Calculated properties

| crystal | theory | remark | result |
|---|---|---|---|
| ZrC on BAs(110) | r²SCAN with HSE06 band edges | this method failed a lab check: a barrier's change between two contacts on one III–V crystal; this method failed a lab check: a barrier's change between two nitrides or other such compounds on Si or Ge | Schottky barrier height for electrons 1.59 eV; Schottky barrier height for holes 0.17 eV |
| Ge(111) with an ErAs overlayer | r²SCAN with HSE06 band edges | this method failed its lab check; 4f levels left out | Schottky barrier height for electrons 0.02 eV; Schottky barrier height for holes 0.64 eV |
| 4H-SiC(0001) with an YIr2 overlayer | r²SCAN with HSE06 band edges | this method failed its lab check | Schottky barrier height for electrons 0.32 eV; Schottky barrier height for holes 2.82 eV |
| Ir3Si4(100) [Pnma]/Ta2O5(100) [C2/c] Schottky contact | r²SCAN+rVV10 with HSE06 band edges | this method failed a lab check: a barrier's change between two metals on one substrate | Schottky barrier height for electrons 0.47 eV; Schottky barrier height for holes 4.22 eV |
| MgEr on GaN(0001) | r²SCAN with HSE06 band edges | this method failed its lab check; 4f levels left out | Schottky barrier height for electrons 0.25 eV; Schottky barrier height for holes 2.90 eV |
| Zr3Al3C5(0001) [P63/mmc]/Ge2ON2(100) [Cmc21] Schottky contact | r²SCAN+rVV10 with HSE06 band edges | this method failed a lab check: a barrier's change between two metals on one substrate | Schottky barrier height for electrons 2.11 eV; Schottky barrier height for holes 2.35 eV |
| Sc3Si5 on AlGaSb2(001) | r²SCAN with HSE06 band edges | this method failed a lab check: a barrier's change between two contacts on one III–V crystal; this method failed a lab check: a barrier's change between two nitrides or other such compounds on Si or Ge | Schottky barrier height for electrons 0.26 eV; Schottky barrier height for holes 0.59 eV |
| Zn(0001)/scheelite-type SrMoO4(001) interface | r²SCAN+rVV10 with HSE06 band edges | - | Schottky barrier height for electrons 0.91 eV |